Computed values

Calculations on an O atom (bonded to 1 In, 1 Ga and 1 Zn; 3.31 Å from the defect) at interstitial H (charge -1; as a hydroxyl; nearest metals Ga at 2.4 Å, In at 2.5 Å, Zn at 2.6 Å, In at 2.7 Å and Zn at 2.7 Å) in amorphous phase of InGaZnO₄ (270 K/ps quench) with HSE06 on r²SCAN geometries (remark: such values missed their lab check; a learned potential made the glass; it may ionize in a larger cell; metals trap two of the electrons, and in HSE06 such forms are almost never as stable as charge +1; includes a lasting rearrangement of the glass) yield a ¹⁷O quadrupole coupling C_Q (eQV_zz/h) of 5.45 MHz. With LAK on r²SCAN geometries, we obtain for an O atom (bonded to 3 Ga; 4.00 Å from the defect) at interstitial H (charge -1; as a hydroxyl; nearest metals Zn at 2.5 Å, Ga at 2.6 Å, Zn at 2.6 Å, Zn at 2.6 Å and Zn at 2.6 Å) in amorphous Ga-Zn-O with Ga:Zn = 1:1 (remark: such values missed their lab check; a learned potential made the glass; it may ionize in a larger cell; metals trap two of the electrons, and in HSE06 such forms are almost never as stable as charge +1; includes a lasting rearrangement of the glass) a ¹⁷O quadrupole coupling C_Q (eQV_zz/h) of 5.42 MHz.